Computed values

HSE06 predicts that a near-interface Ga dangling bond (3 × N back bonds) with OH added, Si3N4 on polar GaN faces (interface 1 (Si3N4 on Ga-polar GaN(0001)), 0.6 Å into the GaN) (remark: one site in one model; the site was built around H, so may be tight; a lower structure may be missing; its depth differs with its charge; not checked against measurements) has a ΔE_rxn for passivation against O2 and H2 molecules at a mid-gap EF of GaN (negative exothermic) of -2.98 eV and a passivation reaction energy (negative if exothermic) from H2O, releasing 1/2 H2, Fermi level at mid-gap of GaN of -0.37 eV.